At the hybrid DFT (HSE06) level, an O atom (bonded to 1 Si at 1.58 Å and 1 Hf at 2.07 Å with an angle of 97°; 4.7 Å from the defect's centre; 0.5 Å into the amorphous SiO2 from the interface) at an O vacancy (charge -2; 3.0 Å into the orthorhombic Hf0.5Zr0.5O2 from the interface) in a stack of amorphous SiO$_2$ with an orthorhombic Hf$_{0.5}$Zr$_{0.5}$O$_2$(100) overlayer (remark: one small model of the interface; the alloy is an ordered stand-in) shows an IAO partial charge on O in the ground state of -0.88 e. According to hybrid DFT (HSE06), an O atom (bonded to 2 Si at 1.61 to 1.65 Å with an angle of 134°; 3.4 Å from the defect's centre; 1.3 Å into the amorphous SiO2 from the interface) at a Ge dangling bond (backed by two Si and one Ge) (charge -1; 0.7 Å into the Si0.5Ge0.5 from the interface) in a stack of SiO2 on relaxed Si0.5Ge0.5(001) (remark: one small model of the interface; the alloy is an ordered stand-in) has an IAO partial charge on O in the ground state of -0.92 e. According to hybrid DFT (HSE06), an O atom (bonded to 2 Ga at 1.81 to 1.82 Å with an angle of 110°; 3.7 Å from the defect's centre; 4.4 Å into the amorphous InGaZnO4 from the interface) at a Ga vacancy with added 2 H (charge -1; 4.0 Å into the amorphous InGaZnO4 from the interface) in a stack of a-HfO$_2$/a-InGaZnO$_4$ stack (remark: one small model of the interface; includes a wider rearrangement of the stack; the passivant doesn't stay bonded at the defect) has an IAO partial charge on O in the ground state of -0.82 e.